First-principles data

Compound	Case	Method	Remark	Unit-cell dimension a [angstrom]	Lattice constant c [angstrom]
Cr-substituted wurtzite GaN (16.7% cation-site substitution)	stress-free, one quasi-random Ga40Cr8N48 cell	HSE06 hybrid DFT	not checked against measurements	3.205	5.145